{"compound": "chalcopyrite-type CuPN₂", "system": "Cu-site vacancy (V_Cu), chemical potentials set by the host's decomposition products", "method": "r²SCAN with HSE06 band edges", "remark": "further charges may be stable", "formation energy ΔE_f with the Fermi level at the center of the bandgap [eV]": -0.68}